When Ga3N2P in P3m1, No. 156 is calculated with r2SCAN meta-GGA (remark: doubtful: the result may have an error that comes from the set-up or the analysis), the mean first-shell distance ⟨R⟩ for the Ga site is 2.067 Å.

We ran DFT (PBEsol) on Ga4NP2As in Amm2, No. 38 (external pressure of 8 GPa) (remark: doubtful: the result may have an error that comes from the set-up or the analysis) and found that its mean first-shell distance ⟨R⟩ for the Ga site is 2.191 Å.

When Ga4NSb3 in Amm2, No. 38 (in the unit cell of In4NSb3) is calculated with DFT-LDA (remark: doubtful: the result may have an error that comes from the set-up or the analysis), the mean first-shell distance ⟨R⟩ for the Ga site is 2.437 Å.

We ran DFT (PBE) on Pt4Zn3Ga3 in P2/m, No. 10 and found that its mean first-shell distance ⟨R⟩ for the Ga site is 2.795 Å.

We ran r²SCAN+D3(BJ) on ordered Ga2Se0.5Te2.5 in Cm, No. 8 (external pressure of 4 GPa) (remark: doubtful: the result may have an error that comes from the set-up or the analysis) and found that its mean first-shell distance ⟨R⟩ for the Ga site is 2.847 Å.

We ran PBE+D3(BJ) on GaB5N5P in Cm, No. 8 and found that its mean first-shell distance ⟨R⟩ for the Ga site is 1.921 Å.

When GaB5N3Sb3 in C2, No. 5 is calculated with PBE+D3(BJ), the mean first-shell distance ⟨R⟩ for the Ga site is 2.018 Å.